{"formula": "clean silicon (100) surface with p(2×2) ordering of buckled dimers", "case": "reaction SiH3Cl → SiH3* + Cl*, simulation cell cross-section 1.18 nm²", "xc": "HSE06-D3(BJ)//r²SCAN+rVV10", "remark": "r2SCAN+rVV10 missed its lab check on barriers; a lower path may exist", "barrier height measured from the adsorbed state [eV]": 0.17, "apparent barrier (transition state vs. separated reactants) [eV]": -0.45}